First-principles data

formula & space group & system & method & size of cubic forces relative to harmonic forces in per cent for classical thermal motion & percentage of the inverse lifetime of heat-carrying phonons due to four-phonon collisions & coherence contribution to lattice thermal conductivity in percent \\
\hline
Ca3Cr2Ti3O12 & Ia-3d & at 300 K & r²SCAN+U & 15 & 4 & 21 \\
rhombohedral Ge$_{2}$Se$_{3}$ & R$\bar{3}$m & at 600 K & r²SCAN+rVV10 & 29 & 11 & 12 \\
monoclinic SiPN$_{3}$ & Cc & at 600 K & DFT (r2SCAN) & 15 & 8 & 2 \\
monoclinic TaBa$_{2}$N$_{3}$ & C2/c & at 300 K & DFT (r2SCAN) & 15 & 10 & 17 \\
Ca5Sb2Te2 & Cmce & at 300 K & r²SCAN+rVV10 & 18 & 10 & 17 \\
orthorhombic CoLaB$_{3}$O$_{7}$ & Cmme & at 300 K & r²SCAN+U & 11 & 6 & 6 \\
monoclinic Fe$_{3}$P$_{2}$O$_{10}$H$_{2}$ & P2$_{1}$/c & at 300 K & r²SCAN+U & 15 & 16 & 19 \\
orthorhombic Zn$_{3}$Cs$_{2}$S$_{4}$ & Ibam & at 300 K & r²SCAN+rVV10 & 24 & 9 & 9 \\